Calculated properties

reaction TiCl4(g) + 12 SiH2I2(g) → TiSi2(s) + 6 SiI4(g) + 4 SiH3Cl(g) + 6 H2(g) | RPBE//rev-vdW-DF2 (remark: this method missed its lab check, putting depositions too far uphill) | reaction energy without zero-point or thermal corrections 1.15 eV | reaction free energy at 200 °C with each gas at 1 bar 0.46 eV | reaction free energy at 300 °C with each gas at 1 bar 0.35 eV | reaction free energy at 400 °C with each gas at 1 bar 0.22 eV
reaction 1/2 [Cu(Me-amd)]2(g) + 1/4 O3(g) → Cu(s) + 3/4 HMe-amd(g) + 1/4 CH3NC(CH3)NCO(g) + 1/4 O2(g), HMe-amd: N,N'-dimethylacetamidine, Me-amd: N,N'-dimethylacetamidinate | RPBE//rev-vdW-DF2 (remark: this method missed its lab check, putting depositions too far uphill) | reaction energy without zero-point or thermal corrections -1.18 eV | reaction free energy at 200 °C with each gas at 1 bar -1.66 eV | reaction free energy at 300 °C with each gas at 1 bar -1.76 eV | reaction free energy at 400 °C with each gas at 1 bar -1.85 eV
reaction ZrCpCl3(g) + 2 SiH3CH3(g) → ZrSi2(s) + CpH(g) + 2 CH4(g) + 3 HCl(g) | rev-vdW-DF2 (remark: this method missed its lab check, putting depositions too far uphill) | reaction energy without zero-point or thermal corrections 2.68 eV | reaction free energy at 200 °C with each gas at 1 bar 1.15 eV | reaction free energy at 300 °C with each gas at 1 bar 0.82 eV | reaction free energy at 400 °C with each gas at 1 bar 0.50 eV
reaction Ir(acac)(CO)2(g) + 1/2 CH3OH(g) → Ir(s) + Hacac(g) + 1/2 HCHO(g) + 2 CO(g), Hacac: acetylacetone (enol), acac: acetylacetonate | optB88-vdW//rev-vdW-DF2 (remark: this method missed its lab check, putting depositions too far uphill) | reaction energy without zero-point or thermal corrections 1.73 eV | reaction free energy at 200 °C with each gas at 1 bar 0.12 eV | reaction free energy at 300 °C with each gas at 1 bar -0.18 eV | reaction free energy at 400 °C with each gas at 1 bar -0.47 eV
reaction W(C6H6)2(g) + 12 N2O(g) → W(s) + C6H6(g) + 6 CO2(g) + 3 H2(g) + 12 N2(g) | rev-vdW-DF2 (remark: this method missed its lab check, putting depositions too far uphill) | reaction energy without zero-point or thermal corrections -29.38 eV | reaction free energy at 200 °C with each gas at 1 bar -36.56 eV | reaction free energy at 300 °C with each gas at 1 bar -37.85 eV | reaction free energy at 400 °C with each gas at 1 bar -39.16 eV
reaction 1/2 [ScCl3]2(g) + SiCl4(g) + 7/2 H2(g) → ScSi(s) + 7 HCl(g) | r2SCAN+rVV10//rev-vdW-DF2 (remark: this method missed its lab check, putting depositions too far uphill) | reaction energy without zero-point or thermal corrections 6.95 eV | reaction free energy at 200 °C with each gas at 1 bar 5.55 eV | reaction free energy at 300 °C with each gas at 1 bar 5.26 eV | reaction free energy at 400 °C with each gas at 1 bar 4.97 eV
reaction Ru(acac)3(g) + 7/3 BH3(g) → Ru(s) + 7/3 BH2OC(CH3)(CHC(CH3)(O))(g) + 4/3 C2H4(g) + 2/3 CO2(g) + 5/6 H2(g), acac: acetylacetonate | r2SCAN+rVV10//rev-vdW-DF2 (remark: this method missed its lab check, putting depositions too far uphill) | reaction energy without zero-point or thermal corrections -3.95 eV | reaction free energy at 200 °C with each gas at 1 bar -5.22 eV | reaction free energy at 300 °C with each gas at 1 bar -5.49 eV | reaction free energy at 400 °C with each gas at 1 bar -5.75 eV
reaction Co(CO)3(NO)(g) + 2 SiCl4(g) + 5 H2(g) → CoSi2(s) + 3 CO(g) + 1/2 N2(g) + 8 HCl(g) + H2O(g) | optB88-vdW//rev-vdW-DF2 (remark: this method missed its lab check, putting depositions too far uphill) | reaction energy without zero-point or thermal corrections 5.48 eV | reaction free energy at 200 °C with each gas at 1 bar 2.19 eV | reaction free energy at 300 °C with each gas at 1 bar 1.51 eV | reaction free energy at 400 °C with each gas at 1 bar 0.83 eV
the reaction Mo((CH3)3CN)2(N(CH3)2)2(g) + 2 SiH3Cl(g) → MoSi2(s) + 2 (CH3)3CNH2(g) + 2 CH3NCH2(g) + H2(g) + 2 HCl(g) | rev-vdW-DF2 (remark: this method missed its lab check, putting depositions too far uphill) | reaction energy without zero-point or thermal corrections 0.59 eV | reaction free energy at 200 °C with each gas at 1 bar -1.96 eV | reaction free energy at 300 °C with each gas at 1 bar -2.48 eV | reaction free energy at 400 °C with each gas at 1 bar -3.01 eV
reaction 2 Ni(CH2CHCH2)Cp(g) + 31 Al(CH3)2Cl(g) → Ni2Al3(s) + 25/2 AlCp(g) + 31/2 Al(CH3)Cl2(g) + 97/2 H2(g) | RPBE//rev-vdW-DF2 (remark: this method missed its lab check, putting depositions too far uphill) | reaction energy without zero-point or thermal corrections 36.26 eV | reaction free energy at 200 °C with each gas at 1 bar 10.03 eV | reaction free energy at 300 °C with each gas at 1 bar 6.19 eV | reaction free energy at 400 °C with each gas at 1 bar 2.26 eV
reaction MoO2(acac)2(g) + 3 BH3(g) → Mo(s) + 2 CH2CCHCCH(g) + 3 BH2OH(g) + 3 H2O(g), acac: acetylacetonate | optB88-vdW//rev-vdW-DF2 (remark: this method missed its lab check, putting depositions too far uphill) | reaction energy without zero-point or thermal corrections 4.49 eV | reaction free energy at 200 °C with each gas at 1 bar 0.93 eV | reaction free energy at 300 °C with each gas at 1 bar 0.20 eV | reaction free energy at 400 °C with each gas at 1 bar -0.52 eV